r2SCAN gives C on La's site in hexagonal La2O3 (P-3m1) (net spin 1 μB at charge -2 and 2 μB at charge -3, in a metastable form at charge -3) (remark: it has rearranged away from the named sites; one charge is never the lowest (negative U); the same atoms are lower as another defect; such values missed their lab check) a relaxation energy (charge -2, from the geometry of charge -3) of 0.89 eV, a Huang Rhys factor (charge -2, from the geometry of charge -3) of 30, an effective phonon energy (charge -2, along the -2/-3 configuration coordinate) of 23 meV and an effective phonon energy (charge -3, along the -2/-3 configuration coordinate) of 22 meV.